Computed values

| Compound | Symmetry | Case | Theory | Remark | Result |
|---|---|---|---|---|---|
| AlIr | Pm-3m, No. 221 | substrate-free layer, 0.85 nm thick, parallel to the (110) plane, 4-layer slab | r²SCAN | this method missed its lab check on elements' work functions | work function Φ 5.14 eV |
| amorphous Ta2O5 with 4.7 OH per 100 Å² of surface | - | tetrakis(dimethylamido)molybdenum adsorbed, 1.27 nm² supercell | r2SCAN+rVV10 | not checked against measurements; one patch of a glass that a learned potential made; the slab has a lower form | non-dissociative adsorption energy (negative if bound) -1.83 eV |
| aqueous conversion of [Fe(C3H2O4)(H2O)4] (octahedral, quintet, ligand bound by 2 carboxyl O) to [Fe(C3H2O4)(H2O)3] (trigonal bipyramidal, quintet, ligand bound by 2 carboxyl O) | - | balanced by liquid water; ligand, in any protonation state: malonate | PBE0-D3(BJ)/SMD//B3LYP-D4 with no outer waters | not checked against measurements | standard Gibbs free energy change at 25 °C 3.7 kJ/mol |
| the gas-phase protolysis Zn(C2H5)2 + CH3CH(CH3)OH → Zn(CH3CH(CH3)O)(C2H5) + C2H6 | - | - | transition-state theory with Eckart tunneling on ωB97M-V//ωB97X-D3(BJ) | this method missed its lab check on rates | log10 of the per-collision reaction probability at 100 °C in the high-pressure limit -14.0; log10 of the per-collision reaction probability at 200 °C in the high-pressure limit -12.6; log10 of the per-collision reaction probability at 300 °C in the high-pressure limit -11.6; log10 of the per-collision reaction probability at 400 °C in the high-pressure limit -10.8 |
| ZrO2:Dy (Pca2₁, 6.25% cation-site substitution, 1.56% of O sites vacant for charge balance) | - | zero stress, single Zr30Dy2O63 SQS, single domain, axis 1 ∥ long axis, axis 3 ∥ P (fluorite reference) | HSE | not checked against measurements | C44 83 GPa; C55 70 GPa; C66 106 GPa |
| α-cristobalite SiO2(101) with 4.9 single silanols per nm² | - | band of the antisymmetric C-H stretch of CH3 bonded to O (6 modes per cell) at the reacting site after the step O-H* + Hf(OMe)4 → O-Hf(OMe)3* + MeOH, 1.6 nm² cell | r2SCAN+rVV10 | such values missed their lab check in r2SCAN+rVV10; the product may have lower forms | lowest harmonic frequency in the band 3049 cm-1; harmonic vibrational frequency of the band's highest mode 3068 cm-1 |
| a-InGaZnO (In:Ga:Zn = 5:1:3) | - | In atom (bonded to 6 O; 3.04 Å from the defect) at an O vacancy holding two H (charge +2; as one H on metal and a hydroxyl; the missing O was bonded to 3 In and 1 Zn; nearest metals In at 2.1 Å, In at 2.1 Å, In at 2.6 Å, Zn at 2.7 Å and In at 3.6 Å) | LAK on r2SCAN geometries | such values missed their lab check, which had only other elements; a learned potential made the glass; includes a lasting rearrangement of the glass | ¹¹⁵In quadrupolar coupling constant C_Q -230 MHz |
| amorphous InGaZnO4 (cooled at 3 K/ps) | - | O atom (bonded to 1 In, 1 Ga and 1 Zn at 1.80 to 2.09 Å), defect-free, quenched sample 2 | r2SCAN with semicore states | such values missed their lab check; a learned potential made the glass | oxygen-17 quadrupolar coupling C_Q 4.41 MHz |